Computed values

Sn2TeSe6 in P-31m by LDA -> average volume per atom 25.1 Å³ per atom
Ge3Se4O2 in P1, -1.2% biaxial strain parallel to (010) by PBEsol -> average volume per atom 22.2 Å³ per atom
InAl2BSb4 in R3m by PBEsol -> average volume per atom 27.6 Å³ per atom
Nb6Cr in C2/m, -0.5% uniaxial strain along [100] by PBEsol -> average volume per atom 16.6 Å³ per atom
Cu2TlAlSe3S in P1 by SevenNet-l3i5 (machine-learned potential) -> average volume per atom 23.3 Å³ per atom
AgAuCdSiS4 in I-4 by HSE06 -> average volume per atom 22.2 Å³ per atom
YPd5Ge in P4/mmm by r2SCAN -> average volume per atom 16.8 Å³ per atom
TaNbMo2 in Pm by r2SCAN -> average volume per atom 16.7 Å³ per atom